First-principles data

Crystal  Symmetry  System  Functional  Cell volume per atom [Å3/atom]
orthorhombic palladium zinc oxide (Pd3ZnO6)  Cmmm  uniaxial strain ε = -1.5% along [010]  DFT (PBEsol)  10.8